crystal	symmetry	functional	calculated band gap [eV]
BeHgS2Se2Zn2	P2	HSE06 hybrid DFT	2.08